crystal & space group & case & theory & remark & average electron effective mass [m_e] \\
\hline
tetragonal CsAgCdSe$_2$ & I-4m2 & - & DFT-r2SCAN & - & 0.20 \\
trigonal RhC$_6$N$_6$H$_3$ & P-31m & ε$_{biax}$ = -1.2% in the (0001) plane & DFT-PBEsol & doubtful & 1.97 \\
urea phase IV (CH$_4$N$_2$O) & - & under an applied pressure of 0.5 GPa & AK13 & doubtful & 4.00 \\
tetragonal Ga$_2$S$_2$Te & I4$_1$md & uniaxial [100] strain of +0.5% & LAK & doubtful: the cell may not be fully relaxed & 0.44 \\
orthorhombic C$_2$HI$_5$ & Pnma & under an applied pressure of 1.5 GPa & r2SCAN+D3(BJ) & - & 0.56 \\
orthorhombic carbon diselenide & Pnma & - & vdW-DF-cx & - & 1.54 \\
triclinic C$_6$Al$_2$Cl$_{10}$N$_2$S$_4$ & P-1 & - & DFT (LDA) & doubtful & 1.81 \\
orthorhombic BSc$_3$N$_4$ & Imm2 & - & DFT-PBEsol & doubtful & 0.50 \\